First-principles data

monoclinic H$_2$LiN [C2/c], two-dimensional (2D) nanosheet, layer count 1 by LDA => hole mass (harmonic mean over directions) 1.019 m_e
cubic Br$_3$Ca$_3$Sb [Pm-3m] by SCAN => hole mass (harmonic mean over directions) 0.365 m_e, median energy of the optical transitions 5.592 eV
monoclinic MoSSe$_3$W [P2$_1$/m] by r2SCAN+D3(BJ) => hole mass (harmonic mean over directions) 0.854 m_e
Pb3GeSn8S8Te2Se2 [Cm] by GGA-PBEsol => hole mass (harmonic mean over directions) 0.264 m_e
YGaI2Cl2 [P-1] by LDA => hole mass (harmonic mean over directions) 0.640 m_e, energy of mixing from YGaI4 and YGaCl4 in the C2/m structure 9.802 meV/atom
triclinic As$_4$CdGeSnZn [P1] by r2SCAN+rVV10 (remark: doubtful: the gap is so narrow that the bands may be inverted) => hole mass (harmonic mean over directions) 0.062 m_e
KSnBr3 [Cmcm] by HLE16 => hole mass (harmonic mean over directions) 0.820 m_e
orthorhombic AgBr$_4$H$_2$Rb [I222] by HLE16 (remark: doubtful) => hole mass (harmonic mean over directions) 2.806 m_e
monoclinic Br$_6$CsK$_4$Rb [C2/m] by r2SCAN+rVV10 => hole mass (harmonic mean over directions) 1.469 m_e
trigonal Cd$_2$CsKP$_2$ [P-3m1] by TPSS => hole mass (harmonic mean over directions) 0.095 m_e
monoclinic HgPoSe$_2$ [C2/m], two-dimensional (2D) nanosheet, layer count 3 by r2SCAN+D3(BJ) => hole mass (harmonic mean over directions) 0.776 m_e
rhombohedral Au$_4$Br$_8$LiNa$_3$ [R-3m] by vdW-DF2 (remark: doubtful) => hole mass (harmonic mean over directions) 1.598 m_e
trigonal Br$_4$Sb$_4$Se$_3$Te [P3m1] by r²SCAN => hole mass (harmonic mean over directions) 0.866 m_e
Sn2SiN4 [Imma] by SOGGA => hole mass (harmonic mean over directions) 0.923 m_e, highest zone-centre vibration of the computed cell 801.7 cm⁻¹, energy of mixing from Si3N4 and Sn3N4 in the Fd-3m structure 114.4 meV/atom
trigonal F$_2$MnO$_6$S$_2$ [P-3], two-dimensional (2D) nanosheet, layer count 1 by HISS => hole mass (harmonic mean over directions) 2.556 m_e, largest spin moment on one atom 4.500 μB
monoclinic HgTe$_4$Zn$_3$ [Cm] by r2SCAN+D3(BJ) => hole mass (harmonic mean over directions) 0.193 m_e
tetragonal CsIO$_4$ [I4$_1$/amd] by HSE => hole mass (harmonic mean over directions) 4.919 m_e
Mg4In2AsPN8 [Pm] by r²SCAN (remark: doubtful) => hole mass (harmonic mean over directions) 1.592 m_e
tetragonal Al$_2$CaSe$_4$ [I422] by r²SCAN (remark: doubtful) => hole mass (harmonic mean over directions) 1.005 m_e
BeHg3TeS3 [R3m] by GGA-PBEsol => hole mass (harmonic mean over directions) 0.851 m_e, shear modulus (Hill average) 20.14 GPa, Young's modulus (Hill average) 54.03 GPa, highest zone-centre vibration of the computed cell 505.1 cm⁻¹, energy of mixing from BeHg3Te4 and BeHg3S4 in the P-43m structure 21.07 meV/atom, Poisson's ratio (Hill average) 0.341
monoclinic GeN$_4$SiSn$_2$ [Cm] by HSE => hole mass (harmonic mean over directions) 0.614 m_e
orthorhombic In$_3$O$_4$V [Imm2] by r²SCAN => hole mass (harmonic mean over directions) 0.389 m_e
Ra2NaAg3Si2S8 [P2] by GGA-PBEsol => hole mass (harmonic mean over directions) 0.618 m_e, median energy of the optical transitions 5.850 eV
rhombohedral As$_3$Cl$_3$SSe$_2$ [R3] by TASK => hole mass (harmonic mean over directions) 1.283 m_e